Computed values

- amorphous In-Ga-Zn oxide (In:Ga:Zn = 1:1:2), O atom (bonded to 1 In, 1 Ga and 1 Zn at 1.81 to 2.16 Å), defect-free, quenched sample 1: r²SCAN with semicore states (remark: such values missed their lab check; a learned potential made the glass) quadrupole coupling C_Q of ¹⁷O 4.71 MHz
- rhombohedral BaPb3 (space group R-3m, rhombohedral), r2SCAN structure: r²SCAN + Boltzmann transport with a constant mean free path (remark: this method missed its lab check; the bands' parts of the mean Hall coefficient nearly cancel, so unequal scattering could change even its sign; so anisotropic that a polycrystal's value can lie far from the mean) ordinary weak-field Hall coefficient at 295 K (negative if electron-like) (field along a) 4.15 ×10⁻¹⁰ m³/C, ordinary weak-field Hall coefficient at 295 K (negative if electron-like) (field along c) 6.61 ×10⁻¹⁰ m³/C, ordinary weak-field Hall coefficient at 295 K (negative if electron-like) (averaged over directions) 4.97 ×10⁻¹⁰ m³/C
- Zr on Mo's site beside a vacancy of S in free-standing monolayer 2H-MoS2: rev-vdW-DF2 (remark: not checked against measurements) binding energy (positive if they attract) (between neutral defects) 0.26 eV
- clean NiO(100) surface, etch step *Ni + *OH + HCl(g) → *Ni-Cl + H2O(g) (HCl turning OH into H2O; once the site has reacted with 1 HCl), 1.38 nm² cell: r²SCAN+rVV10 (remark: no Hubbard U) Bader charge of the reacting O atom at the transition state -1.28 e, Bader charge of the reacting Cl atom at the transition state -0.54 e, Bader charge of the reacting H atom at the transition state 0.48 e
- Ru (space group P63/mmc), free-standing 1.51 nm diameter [2-1-10] nanowire, 36 atoms per repeat: RPBE on rescaled r²SCAN geometries (remark: this method missed its lab check on elements' work functions) work function 4.56 eV
- initially pristine α-Al2O3(0001) after substitution of 2 Br for each of 0.7 O atoms per nm², reaction O(surface) + Br2(g) → 2 Br(surface) + 1/2 O2(g), 1.37 nm² cell: RPBE//r²SCAN+rVV10 (remark: not checked against measurements) mean reaction energy (from zero up to this coverage) -0.53 eV
- reaction InBr3(C2H4)(g) → InBr2(C2H4)(g) + Br(g): r²SCAN-D4//ωB97X-D3(BJ) (remark: not checked against measurements) bond dissociation energy at 0 K 3.28 eV
- perovskite-type SrTiO3 in which lanthanum replaces 4 of the strontium atoms and scandium replaces 4 of the titanium atoms in 8 formula units, one quasi-random cell, stress-free: HSE06 on r²SCAN+rVV10 geometries (remark: not checked against measurements) energy relative to 0.5 perovskite SrTiO3 + 0.5 perovskite LaScO3 67.4 meV per formula unit
- clean NiAl(110) surface, Cl atom (bonded to Ni and 2 Al of the surface) of reacted SiH3Cl (split into SiH3 (on Ni) and Cl (on Al and Ni)), coverage 1.08 per nm²: RPBE ΔSCF on r²SCAN+rVV10 geometries (remark: its lab check passed, but had no case like this; other products may be lower) core-level Cl 2p3/2 binding energy (from the Fermi level, calibrated to one measured line) 198.77 eV
- the reaction CH3N(CH3)CH2CHCH2* → N(CH3)2* + CH2CHCH2* on Al-terminated θ-CuAl2(001): optB88-vdW//rev-vdW-DF2 (remark: not checked against measurements) reaction energy (each species adsorbed separately) -0.55 eV
- pyridine adsorbed on bare α-MoO3(010), coverage 0.77 per nm², intact: HSE06-D3//r²SCAN+rVV10 adsorption energy (negative if bound) -0.36 eV
- clean monoclinic ZrO2(-111), ordered monolayer of the phosphonic acid C6H7O3P (R-PO(OH)2 → RPO3H* + H*, R = phenyl, H* on a surface anion), 4.51 molecules per nm², 2 per cell: rev-vdW-DF2 (remark: this kind of calculation missed its lab check; such tilts were far too large) mean tilt of the tails from the surface normal 19.5 degrees
- amorphous SiO2 surface model (OH coverage = 4.1 nm⁻²), band of the antisymmetric Si-C stretch of CH3 bonded to Si (mixed with the skeletal bend at Si bonded to two C, Cl and O; rock of CH3 bonded to Si; one mode per cell) at the reacting site after the step O-H* + SiMe3Cl → O-SiMe2Cl* + CH4, 1.5 nm² cell: rev-vdW-DF2 (remark: not checked against measurements; one small patch, and a learned potential made the glass; the product may have lower forms) infrared intensity (per cell, field normal to the surface) 3.3 km/mol
- amorphous Si3N4 bearing 4.3 fluorine atoms and 4.3 NH groups per square nanometer, reaction HfCp(NMe2)3 → Hf(C5H5)(NMe2)2* + NMe2* (opening one of the surface's Si-N bonds; HfCp(NMe2)3 = (cyclopentadienyl)tris(dimethylamido)hafnium), 1.16 nm² cell, gas at 10 Pa: transition-state theory on ωB97M-V//r²SCAN+rVV10 (remark: r2SCAN+rVV10 missed its lab check on sticking probabilities; a higher saddle may lie on the way; crowded by its periodic images; its edge-sharing tetrahedra may be unusually reactive; one patch of a glass that a learned potential made; the adsorbed molecule has a nearly broken bond; the product can fall back, so it assumes a further step that takes 1 s; the saddle covers only part of the step; the slab has a lower form; with estimated vibrations) log10 of the net rate per site in s⁻¹, ignoring competing reactions (150 °C) -4.8, log10 of the net rate per site in s⁻¹, ignoring competing reactions (250 °C) -7.5, log10 of the net rate per site in s⁻¹, ignoring competing reactions (350 °C) -9.4, log10 of the net rate per site in s⁻¹, ignoring competing reactions (450 °C) -10.7
- monoclinic hafnium oxide, Mg_i migration, path: the lowest for long-range travel within one plane, charge +2: r²SCAN (remark: a rival form or path lies close; not checked against measurements) migration barrier at a hydrostatic volume change of -1.5% 2.957 eV, migration barrier at a hydrostatic volume change of +1.5% 2.518 eV, migration barrier at -2% biaxial strain in the (001) plane 2.942 eV, migration barrier at +2% biaxial strain in the (001) plane 2.511 eV, migration barrier at -1% strain under uniaxial stress along [100] 2.811 eV, migration barrier at +1% strain under uniaxial stress along [100] 2.675 eV
- NF3 adsorbed on bare amorphous InGaZnO4, coverage 0.86 per nm², intact: RPBE-D3//r²SCAN+rVV10 (remark: not checked against measurements; one small patch, and a learned potential made the glass; at best metastable, as a reacted form is lower in r2SCAN+rVV10) adsorption energy (negative if bound) -0.21 eV
- Ge-doped antipolar orthorhombic Pbca ZrO2 with 6.25% of the cation sites occupied by Ge, clamped to the polar phase's (111) plane at -2% biaxial strain, in its own lowest orientation, one quasi-random Zr30Ge2O64 cell: LDA (remark: not checked against measurements) energy relative to the polar Pca21 film -13.6 meV per formula unit
- bixbyite indium oxide (space group Ia-3, cubic), O_i defect, charge +1, spin 1/2, about C1 symmetry, nucleus: O with 1 O at 1.32 Å and 2 In at 2.20 to 2.27 Å, 1.32 Å from the atom with the most spin: HSE principal ¹⁷O hyperfine value (smallest in size) 33.6 MHz, principal ¹⁷O hyperfine value (middle in size) 37.5 MHz, principal ¹⁷O hyperfine value (largest in size) -177 MHz, core-polarization part of the isotropic ¹⁷O hyperfine coupling 57.2 MHz
- 2H-aluminum nitride, Gd_Al defect: r²SCAN with HSE06 band edges highest stable charge 1 e, lowest stable charge 0.00 e
- clean InP(110) surface, reaction AsH3(g) → AsH2* + H* (dissociative adsorption; AsH2 goes to the In atom and H to the P atom) at two bonded surface atoms (bare In and bare P), 1.47 nm² cell: HSE06-D3(BJ)//r²SCAN+rVV10 (remark: r2SCAN+rVV10 missed its lab check on barriers) activation barrier (from the adsorbed state) 1.12 eV, transition-state energy (relative to the separated reactants) 0.32 eV, reverse barrier 1.51 eV
- non-crystalline In–Ga–Zn oxide with [In]:[Ga]:[Zn] = 4:1:1, In atom (bonded to 4 O; 1.74 Å from the defect) at an O vacancy holding one H (charge -1; as H on metal; the missing O was bonded to 4 In; nearest metals Ga at 1.7 Å, In at 1.7 Å, In at 1.8 Å, In at 3.2 Å and Zn at 3.6 Å): r²SCAN (remark: not checked against measurements; a learned potential made the glass; it may ionize in a larger cell; metals trap two of the electrons, and in HSE06 such forms are almost never as stable as charge +1; without the cell's charged background, about 0.2 eV higher per unit of positive charge; with the core hole its sign may differ) initial-state In 1s binding-energy shift (relative to its element's mean in the defect-free film) -0.04 eV, initial-state In 1s binding-energy shift (relative to the same atom without the defect) 0.22 eV
- gas-phase dissociation BH3(NHMe2) → BH2(NHMe2) + H: ωB97M-V//ωB97X-D3(BJ) (remark: not checked against measurements) bond dissociation energy at 0 K 4.37 eV
- the reaction SiClI3* → SiClI2* + I* on Co/Si-terminated CoSi(100): optB88-vdW//rev-vdW-DF2 (remark: the same calculation in rev-vdW-DF2 missed its lab check) energy of the transition state relative to the gas-phase reactant -2.90 eV
- Σ27 (115)[1-10] symmetric tilt grain boundary in CsCl-type RuAl: LDA + Landauer transport (remark: the same calculation in r2SCAN missed its lab check on pure metals' clean boundaries; its magnetic state is unsure) specific resistance of one spin channel alone (spin up) 1.40 fΩ m², specific resistance of one spin channel alone (spin down) 1.40 fΩ m²